Simulation summary

- the gas-phase reaction SiMe3(NMe2) + HF → SiMe2F(NMe2) + CH4: CCSD(T)//PBE0-D3(BJ) (remark: not checked against measurements; the barrier from the reactants' complex may be much higher) Δ‡H (one step, 298 K, from separated reactants) 135.9 kJ mol⁻¹
- gas-phase reaction Si(NEtMe)(OMe)3 → SiH(OMe)3 + MeN=CHMe: ωB97M-V//PBE0-D3(BJ) (remark: not checked against measurements) enthalpy of activation at 298 K (one step) 303.2 kJ mol⁻¹, one-step free-energy barrier, ΔG‡, at T = 298 K and p = 1 bar 307 kJ mol⁻¹, one-step free-energy barrier, ΔG‡, at T = 500 K and p = 1 bar 309 kJ mol⁻¹, one-step free-energy barrier, ΔG‡, at T = 700 K and p = 1 bar 310 kJ mol⁻¹
- gas-phase reaction Pt(MeCp)Me3 + NH3 → PtMe3(NH2) + MeCpH: PBE0-D3(BJ) (remark: not checked against measurements; the saddle lies below the separated products; the barrier from the reactants' complex may be much higher) Δ‡H (one step, 298 K, from separated reactants) 107.5 kJ mol⁻¹, activation entropy at 298 K and 1 bar for a single step, relative to separated reactants -164 J/(mol K)
- gas-phase reaction Al(N(CH3)2)2(dmap) → Al(CH3N(CH3)CH2CH(CH2)O)(N(CH3)2) + HN(CH3)2, dmap: 1-dimethylamino-2-propoxide: r2SCAN+rVV10//PBE0-D3(BJ) (remark: the same calculation in ωB97M-V missed its lab check on main-group barriers; the saddle lies below the separated products) activation enthalpy at 298 K (one step) 206.5 kJ mol⁻¹
- gas-phase reaction Al(OEt)3 → Al(OH)(OEt)2 + C2H4: r2SCAN-D4//PBE0-D3(BJ) (remark: not checked against measurements) enthalpy of activation at 298 K (one step) 247.6 kJ mol⁻¹
- gas-phase reaction SiH3CH2CHCH2 → CH3CHCH2 + SiH2: optB88-vdW//PBE0-D3(BJ) (remark: the same calculation in ωB97M-V missed its lab check on main-group barriers) activation enthalpy at 298 K (one step) 248.7 kJ mol⁻¹
- homogeneous gas-phase silylation step Si(OCH3)4 + Si2H6 → CH3OSi(OCH3)(SiH3)OCH3 + SiH3OCH3: r2SCAN-D4//ωB97X-D3(BJ) (remark: not checked against measurements) ΔH‡(298 K) relative to separated reactants on the singlet surface 173.8 kJ mol⁻¹
- gas-phase reaction MoOCl4 + Si(OH)2(OSiH3)2 → Mo(OSi(OH)(OSiH3)2)(OH)Cl4, second reactant: a molecular model of a geminal silanol; surface modeled: silica: PW6B95-D3(BJ)//ωB97X-D3(BJ) (ωB97X-V for some structures) (remark: not checked against measurements) ΔH‡(298 K) relative to separated reactants on the singlet surface 83.2 kJ mol⁻¹